DFT results

## RuCl2(CO)* → RuCl2* + CO* step on ruthenium/silicon-terminated CsCl-type RuSi(110)
rev-vdW-DF2 results
remark: this method puts whole depositions too far uphill
reaction energy relative to isolated adsorbed species, without coadsorbate interactions: -0.17 eV

## loss of a C atom from COH* to the Ni/Si-terminated NiSi(111) surface, leaving OH* + C*
optB88-vdW//rev-vdW-DF2 results
remark: not checked against measurements; the surface itself rearranges
reaction energy relative to isolated adsorbed species, without coadsorbate interactions: -1.52 eV

## reaction CH$_2$CNH(a) → CH$_2$CN(a) + H(a) on IrSi(011), Si termination, b < a < c axis convention
RPBE//rev-vdW-DF2 results
remark: not checked against measurements
reaction energy relative to isolated adsorbed species, without coadsorbate interactions: 0.28 eV

## beta-Si$_3$N$_4$ (0001) surface bearing 6.0 NH$_2$ and 6.0 NH per nm², etch step (*N)2SiF2 + H(g) → (*N)SiHF2 + *N• (H• breaking the Si-N back bond, from the Si side; once the site has reacted with 1 HF; the site also has a dative bond to *NH2), 1.50 nm² surface cell
RPBE//r2SCAN+rVV10 results
remark: not checked against measurements; other bonds change too
reaction energy from the separated reactants to the product, at the best site found: -0.18 eV